DFT results

Q: What does EAM (force field) give for Ag$_{2}$CuAl$_{2}$ [#71] (remark: doubtful: it relaxed to a cell whose proportions differ from the given one's by over 8%)?
A: The wavenumber of the lowest-lying optical phonon at the Brillouin zone centre (negative if imaginary) is 60.89 1/cm.

Q: What does MACE-MPA-0 (machine-learned potential) give for MgInAlO4 [R3m]?
A: The wavenumber of the lowest-lying optical phonon at the Brillouin zone centre (negative if imaginary) is 118.9 1/cm.

Q: What does PET-OMAD-S+D3(BJ) (machine-learned potential) give for InGaSe$_{2}$ [#160]?
A: The wavenumber of the lowest-lying optical phonon at the Brillouin zone centre (negative if imaginary) is 40.60 1/cm.

Q: What does PET-OMat-S (machine-learned potential) give for AgCu2Al3 [C2]?
A: The wavenumber of the lowest-lying optical phonon at the Brillouin zone centre (negative if imaginary) is 78.38 1/cm.